Simulation summary

Calculations on Cr(110) on Ga2O3(0001) (corundum structure) with r2SCAN+rVV10 (remark: this method failed a lab check: a work of adhesion's change between two substrates) yield a work of separation of 1.84 J/m², a work of adhesion (limited to the metal's work of cohesion) of 1.84 J/m² and a wetting angle of 114 degrees.
Calculations on a film of GaBO₃(101̄4) on SrGeO₃(101̄) with r2SCAN+rVV10 yield a work of separation of 0.81 J/m², a minimum interfacial distance of 1.88 Å and an interface dipole Δ of 0.42 eV.
With r2SCAN+rVV10, we obtain for a film of Hf₃Al₃C₅(0001) on Nb₃B₂(110) a work of separation of 3.65 J/m², a minimum interfacial distance of 2.65 Å and a Φ(Hf₃Al₃C₅) − Φ(Nb₃B₂) of -1.76 eV.
Calculations on a film of Pb(111) on CoSn(0001) with r2SCAN+rVV10 yield a work of separation of 2.01 J/m², a minimum interfacial distance of 2.54 Å and a Φ(Pb) − Φ(CoSn) of -0.99 eV.
Calculations on a film of Sr₂NI(101̄4) on In₆S₇(001) with r2SCAN+rVV10 yield a work of separation of 0.89 J/m², a minimum interfacial distance of 2.30 Å and an interface dipole Δ of -2.88 eV.
With r2SCAN+rVV10, we obtain for a film of hexagonal BN(0001) on BaCu₂O₂(101) a work of separation of 0.33 J/m², a minimum interfacial distance of 3.12 Å and an interface dipole Δ of 0.09 eV.
Calculations on a film of VB₂(101̄1) on RuB₂(100) with r2SCAN+rVV10 yield a work of separation of 3.77 J/m², a minimum interfacial distance of 1.75 Å and a Φ(VB₂) − Φ(RuB₂) of -0.38 eV.
With r2SCAN+rVV10, we obtain for P63/mmc C(0001) on I4/mmm TaNi2(110) a work of separation of 0.61 J/m², a minimum interfacial distance of 2.24 Å and a Φ(C) − Φ(TaNi₂) of -0.50 eV.
Calculations on Pm-3m YPt3(100) on P42/mnm RuO2(110) with r2SCAN+rVV10 yield a work of separation of 3.15 J/m², a minimum interfacial distance of 2.14 Å and a Φ(YPt₃) − Φ(RuO₂) of -1.55 eV.
Calculations on Fm-3m Cu(111) on I41md TaP(103) with r2SCAN+rVV10 yield a work of separation of 2.89 J/m², a minimum interfacial distance of 2.22 Å and a Φ(Cu) − Φ(TaP) of -0.05 eV.
Calculations on MoSi₂(101) covered by Pb(111) with r2SCAN+rVV10 yield a work of separation of 1.42 J/m², a work of adhesion (limited to the metal's work of cohesion) of 0.93 J/m², a wetting angle of 0 degrees and an interfacial distance of 2.33 Å.
With r2SCAN+rVV10, we obtain for Cu3Au(111) on BN(0001) (layered boron nitride structure) (remark: this method failed its lab check) a work of separation of 0.47 J/m², a work of adhesion (limited to the metal's work of cohesion) of 0.47 J/m² and a wetting angle of 135 degrees.